DFT results

We ran HSE06-D3(BJ)//r2SCAN+rVV10 on the reaction O-Ta(NMe2)4* + H2 → O-TaH(NMe2)3* + HNMe2 (co-reactant's ligand exchange; following O-H* + Ta(NMe2)5 → O-Ta(NMe2)4* + HNMe2; the grafted Ta is bonded to one O of the surface) on (101) surface of α-cristobalite SiO<sub>2</sub> with 4.9 Q³ silanols per nm² (1.63 nm² surface cell) (remark: not checked against measurements) and found that its reactant E<sub>ad</sub> (negative for exothermic adsorption) is -0.07 eV, its overall reaction energy ΔE (isolated reactants → isolated products) is 0.65 eV, its overall reaction energy at the most favourable site found (isolated reactants → isolated products) is 0.40 eV, its reaction energy from isolated reactants to adsorbed products (before desorption) is -0.25 eV and its ΔE for desorption of the volatile product is 0.90 eV.

We ran RPBE//r2SCAN+rVV10 on the etch step (*Si)3SiBr + H2O(g) → (*Si)2SiBr(OH) + *SiH (H2O breaking the Si-Si back bond) on Br-terminated Si(111) (one Br per surface Si atom) (1.15 nm² supercell) (remark: not checked against measurements) and found that its initial-state adsorption energy E<sub>ad</sub> (negative for binding) is 0.03 eV.